First-principles data

rhombohedral BiAlO3 [R3c] (starting from the R3c structure) was studied in HSE06@PBE, where its calculated band gap equals 4.05 eV.
CsSnClIBr [P4/mmm] (uniaxially strained by +2.4% along [100], zero transverse strain) was studied in PBE (remark: doubtful), where its energy relative to the unstrained cell equals 2.643 meV/atom.
Within PET-OMat-S (machine-learned potential), TaNbVN3 [P3m1] (+3% strain applied along the [0001] axis) is found to have an energy relative to the unstrained cell of 18.09 meV/atom and a uniaxial stress, positive in tension of 18.42 GPa.
Within PBE, Li2PtOsO6 [R-3] (-2% biaxial strain in the (0001) plane) is found to have a lattice constant a of 5.034 Å, a lattice constant c of 13.61 Å, a density of 8.257 g/cm³, a mean distance to the nearest neighbour of 1.902 Å, a shortest distance from Os to its first shell of neighbours of 1.922 Å and a longest distance from Os to its first shell of neighbours of 1.922 Å.
Within PET-OMAD-S (machine-learned potential), PbSi3C3Sn [Pmm2] is found to have a bulk modulus of 122 GPa.
KLaTi2O6 [I-42m] was studied in MACE-MPA-0 (machine-learned potential) (remark: without LO-TO splitting), where its highest zone-center phonon equals 784 cm⁻¹.
In3Al2N2Sb3 [Imm2] was studied in PBE, where its volume equals 24.2 Å³ per atom.
Ag6GaSn [Pmm2] (biaxially strained by +1.5% in the (001) plane) was studied in PBEsol (remark: doubtful), where its energy relative to the unstrained cell equals 3.262 meV/atom.